Computed values

crystal & symmetry & case & method & remark & result \\
\hline
BN & F-43m & Mg on B's site, in its lowest form at each charge & r2SCAN & not checked against measurements & relaxation volume in charge state -1 with the Fermi level at the valence band maximum 10.3 Å^3; relaxation volume ΔV$_{rel}$ of the -1 charge state, Fermi energy at the conduction band edge 9.7 Å^3; strain derivative of the defect formation energy, dE_f/dε, for biaxial tension in the (001) plane, q = -1, E$_F$ at the VBM -394 meV/%; strain derivative of the defect formation energy under uniaxial tension along [110], charge state -1, Fermi level at the VBM -198 meV/% \\
single adsorbed tantalum atom on (110)-oriented copper strained 3% in biaxial tension & - & - & r2SCAN+rVV10 & not checked against measurements; the adatom is metastable, as it's lower once it enters or rearranges the surface & activation energy for adatom hopping in the second easiest direction 1.988 eV; E$_{exch}$, barrier for swapping with a top-layer atom 0.141 eV \\
short-circuited W(110)/HfO$_2$(001)/W(110) capacitor with a polar Pca2_1 film & - & 8 cation planes thick, bcc W strained to fit the film, abrupt single-domain model, polarization counted from cubic fluorite, with 1/2 N added for each outermost cation at its top interface, polarized away from the top interface & PBEsol with a finer k-mesh on r2SCAN+rVV10 geometries & not checked against measurements; includes any change in the interface's reconstruction & ΔE(stoichiometric → N-rich interface), with N taken from N$_2$ at 0 K, uncorrected -2.14 eV per N added \\
clean aluminum (111) surface & - & ordered monolayer of the thiol C11H22S (R-SH → RS* + ½ H2, R = undec-10-enyl), 4.15 molecules per nm², 2 per cell & r2SCAN+rVV10 on rev-vdW-DF2 geometries & not checked against measurements & work function of the bare surface 4.15 eV \\